DFT results

## Ag (001) on Si3N4 (0001) (β-silicon nitride type)
r²SCAN+rVV10 results
interfacial spacing d: 1.88 Å

## Bi (0001) on β-NaFeO2-type MgSiN2 (010)
r²SCAN+rVV10 results
interfacial spacing d: 2.64 Å

## Ni(001) on SrHfO3(001) (orthorhombic perovskite structure)
r²SCAN+rVV10 results
interfacial spacing d: 1.47 Å

## Sr(111) on Li2O(110) (antifluorite structure)
r²SCAN+rVV10 results
interfacial spacing d: 2.35 Å

## Ta(110) on LaInO3(100) (orthorhombic perovskite structure)
r²SCAN+rVV10 results
interfacial spacing d: 1.26 Å

## Pt (111) on paratellurite-type TeO2 (101)
r²SCAN+rVV10 results
interfacial spacing d: 2.11 Å

## Cu3Au(111) on Na2O(110) (antifluorite structure)
r²SCAN+rVV10 results
interfacial spacing d: 2.22 Å

## Fe (110) on Si3N4 (0001) (β-silicon nitride type)
r²SCAN+rVV10 results
interfacial spacing d: 1.33 Å